First-principles data

CaNi(SO4)2 [C2/m] was studied in r²SCAN+U, where its stiffness coefficient c46 equals -4.6 GPa.
Within r²SCAN+rVV10, SrCaSe2 [P4/nmm] is found to have a stiffness coefficient c11 of 91.1 GPa, a stiffness coefficient c12 of 40.5 GPa, a stiffness coefficient c13 of 16.8 GPa, a stiffness coefficient c33 of 117 GPa, a stiffness coefficient c44 of 25.5 GPa and a stiffness coefficient c66 of 49.4 GPa.
Within r2SCAN meta-GGA, ScZrCu6 [Pmm2] is found to have a stiffness coefficient c44 of 47.8 GPa, a stiffness coefficient c55 of 23.7 GPa and a stiffness coefficient c66 of 40.9 GPa.
SrRuSi2 [P21/m] was studied in r2SCAN meta-GGA, where its stiffness coefficient c11 equals 204 GPa, its stiffness coefficient c12 equals 69.8 GPa, its stiffness coefficient c13 equals 61.4 GPa, its stiffness coefficient c22 equals 164 GPa, its stiffness coefficient c23 equals 72.1 GPa and its stiffness coefficient c33 equals 182 GPa.
Fe7Ni3 [C2/m] was studied in r2SCAN meta-GGA, where its stiffness coefficient c46 equals -2.5 GPa.
ZnGa2SeS3 [P1] was studied in r2SCAN meta-GGA, where its stiffness coefficient c44 equals 43.3 GPa, its stiffness coefficient c55 equals 43.2 GPa, its stiffness coefficient c66 equals 42.4 GPa, its stiffness coefficient c14 equals 0.6 GPa, its stiffness coefficient c15 equals -3.0 GPa and its stiffness coefficient c16 equals 2.7 GPa.
Within r2SCAN meta-GGA, Sc2Ag4Zn3 [Fmmm] (remark: elastically unstable) is found to have a stiffness coefficient c11 of 180 GPa, a stiffness coefficient c12 of 60.3 GPa, a stiffness coefficient c13 of 52.5 GPa, a stiffness coefficient c22 of 171 GPa, a stiffness coefficient c23 of 79.9 GPa and a stiffness coefficient c33 of 175 GPa.
TiNiZnIn [F-43m] was studied in r2SCAN meta-GGA, where its stiffness coefficient c11 equals 159 GPa, its stiffness coefficient c12 equals 122 GPa and its stiffness coefficient c44 equals 71.1 GPa.
Within r²SCAN+rVV10, Ba3Se2S [Immm] is found to have a stiffness coefficient c44 of 16.7 GPa, a stiffness coefficient c55 of 41.8 GPa and a stiffness coefficient c66 of 16.8 GPa.
Within r2SCAN meta-GGA, Pd2GaAl8 [C2/m] is found to have a stiffness coefficient c44 of 61.8 GPa, a stiffness coefficient c55 of 55.8 GPa, a stiffness coefficient c66 of 51.1 GPa, a stiffness coefficient c15 of 1.5 GPa, a stiffness coefficient c25 of -6.4 GPa and a stiffness coefficient c35 of 8.5 GPa.
C7H3CdNO4 [P21/c] was studied in r²SCAN+rVV10, where its stiffness coefficient c11 equals 44.1 GPa, its stiffness coefficient c12 equals 20.9 GPa, its stiffness coefficient c13 equals 11.0 GPa, its stiffness coefficient c22 equals 95.9 GPa, its stiffness coefficient c23 equals 26.0 GPa and its stiffness coefficient c33 equals 34.8 GPa.
La2CoCuGe4 [Amm2] was studied in r2SCAN meta-GGA, where its stiffness coefficient c44 equals 61.3 GPa, its stiffness coefficient c55 equals 64.0 GPa and its stiffness coefficient c66 equals 52.0 GPa.
Within r2SCAN meta-GGA, CaSnO3 [P21/c] is found to have a stiffness coefficient c46 of -30.4 GPa.
Within r2SCAN meta-GGA, Sr3Al11 [Immm] is found to have a stiffness coefficient c44 of 35.3 GPa, a stiffness coefficient c55 of 43.5 GPa and a stiffness coefficient c66 of 43.2 GPa.
Within r2SCAN meta-GGA, HgZnS2 [Pmn21] is found to have a stiffness coefficient c44 of 32.4 GPa, a stiffness coefficient c55 of 34.1 GPa and a stiffness coefficient c66 of 12.9 GPa.
La3Pd4Si2 [C2/m] was studied in r2SCAN meta-GGA, where its stiffness coefficient c46 equals -4.4 GPa.
ZrPd4Pt3 [Immm] was studied in r2SCAN meta-GGA, where its stiffness coefficient c44 equals 92.6 GPa, its stiffness coefficient c55 equals 112 GPa and its stiffness coefficient c66 equals 98.3 GPa.
Lu2Te3 [Fddd] was studied in r²SCAN+rVV10, where its stiffness coefficient c11 equals 65.4 GPa, its stiffness coefficient c12 equals 17.0 GPa, its stiffness coefficient c13 equals 25.7 GPa, its stiffness coefficient c22 equals 90.4 GPa, its stiffness coefficient c23 equals 13.8 GPa and its stiffness coefficient c33 equals 79.4 GPa.
Sr3Pd3Al8 [Immm] was studied in r2SCAN meta-GGA, where its stiffness coefficient c44 equals 33.1 GPa, its stiffness coefficient c55 equals 54.6 GPa and its stiffness coefficient c66 equals 40.0 GPa.
Zr4Ga3Al [Pmm2] was studied in r2SCAN meta-GGA, where its stiffness coefficient c44 equals 67.4 GPa, its stiffness coefficient c55 equals 59.7 GPa and its stiffness coefficient c66 equals 134 GPa.
Within r2SCAN meta-GGA, C15 TaCo2 [Fd-3m] is found to have a stiffness coefficient c11 of 332 GPa, a stiffness coefficient c12 of 177 GPa and a stiffness coefficient c44 of 121 GPa.
Within r²SCAN+rVV10, C10H8Cl2N2S2Sn [C2/c] is found to have a stiffness coefficient c11 of 12.0 GPa, a stiffness coefficient c12 of 7.4 GPa, a stiffness coefficient c13 of 9.2 GPa, a stiffness coefficient c22 of 18.1 GPa, a stiffness coefficient c23 of 11.1 GPa and a stiffness coefficient c33 of 23.5 GPa.
Within r2SCAN meta-GGA, SrCeN2 [R-3m] is found to have a stiffness coefficient c11 of 232 GPa, a stiffness coefficient c12 of 96.1 GPa, a stiffness coefficient c13 of 65.0 GPa, a stiffness coefficient c33 of 209 GPa, a stiffness coefficient c44 of 55.1 GPa and a stiffness coefficient c14 of -11.2 GPa.
Cu2AlBS4 [I-4] was studied in r2SCAN meta-GGA, where its stiffness coefficient c11 equals 144 GPa, its stiffness coefficient c12 equals 76.8 GPa, its stiffness coefficient c13 equals 83.5 GPa, its stiffness coefficient c33 equals 154 GPa, its stiffness coefficient c44 equals 65.0 GPa and its stiffness coefficient c66 equals 67.2 GPa.
Within r²SCAN+rVV10, K2AgPS4 [P-1] is found to have a stiffness coefficient c45 of 2.1 GPa, a stiffness coefficient c46 of -2.5 GPa and a stiffness coefficient c56 of 1.0 GPa.
Within r2SCAN meta-GGA, Ba3CaLa2Cu6O13 [Cm] is found to have a stiffness coefficient c44 of 35.8 GPa, a stiffness coefficient c55 of 24.2 GPa, a stiffness coefficient c66 of 72.4 GPa, a stiffness coefficient c15 of -4.6 GPa, a stiffness coefficient c25 of 2.1 GPa and a stiffness coefficient c35 of -10.0 GPa.
Within r²SCAN+rVV10, Ba2InSbO [P21/m] is found to have a stiffness coefficient c46 of 2.8 GPa.
Y2Ga5 [C2/m] was studied in r2SCAN meta-GGA, where its stiffness coefficient c46 equals 5.4 GPa.
Ba2Rh2Ir3B4 [Fmmm] was studied in r2SCAN meta-GGA, where its stiffness coefficient c44 equals 86.1 GPa, its stiffness coefficient c55 equals 78.5 GPa and its stiffness coefficient c66 equals 83.0 GPa.
Sr2Pd2Ge [Fdd2] was studied in r2SCAN meta-GGA, where its stiffness coefficient c44 equals 21.2 GPa, its stiffness coefficient c55 equals 25.8 GPa and its stiffness coefficient c66 equals 33.2 GPa.
Ba3ScHf2O9 [P-3m1] was studied in r2SCAN meta-GGA, where its stiffness coefficient c11 equals 267 GPa, its stiffness coefficient c12 equals 90.1 GPa, its stiffness coefficient c13 equals 98.7 GPa, its stiffness coefficient c33 equals 261 GPa, its stiffness coefficient c44 equals 96.8 GPa and its stiffness coefficient c14 equals -11.4 GPa.
Hf5Pd3 [P4/mmm] was studied in r2SCAN meta-GGA, where its stiffness coefficient c11 equals 209 GPa, its stiffness coefficient c12 equals 96.5 GPa, its stiffness coefficient c13 equals 121 GPa, its stiffness coefficient c33 equals 178 GPa, its stiffness coefficient c44 equals 61.3 GPa and its stiffness coefficient c66 equals 56.3 GPa.